Simulation summary

Formula & Symmetry & System & Functional & Remark & Result \\
\hline
h-BN & #194 & pair made of carbon replacing boron and carbon replacing nitrogen, at the measured lattice, charge +1, spin 1/2, about C2v symmetry, nucleus: N with 3 B at 1.43 to 1.46 Å, 4.28 Å from the atom with the most spin & PBEsol on HSE06 geometries & - & isotropic ¹⁴N hfcc 0.70 MHz; dipolar hyperfine coupling T of ¹⁴N (A∥ = A_iso + 2T) 1.54 MHz; ¹⁴N nuclear quadrupole coupling constant 0.46 MHz; net unpaired spin inside the atomic Voronoi polyhedron 0.030 electrons \\
wurtzite AlN & - & pair made of lithium replacing aluminum and magnesium replacing aluminum, charge -1, spin 1, about Cs symmetry, nucleus: N with 2 Al at 1.85 Å, 1 Mg at 2.02 Å and 1 Li at 2.15 Å, with the most spin & r2SCAN on HSE06 geometries & in a test radical the isotropic part was over 25% off the all-electron value & isotropic ¹⁴N hfcc 20.1 MHz; dipolar hyperfine coupling T of ¹⁴N (A∥ = A_iso + 2T) 16.5 MHz \\